* bare monoclinic-phase HfO₂ (1̄11) substrate, F atom (bonded to Hf of the surface) of reacted SiMe3F (split into C3H9Si (on O) and F (on Hf)), θ = 0.76 nm⁻²: PBEsol ΔSCF on r2SCAN+rVV10 geometries (remark: not checked against measurements; other products may be lower) core-level F 1s binding-energy shift (relative to F bonded to Si in gaseous SiMe3F) -2.64 eV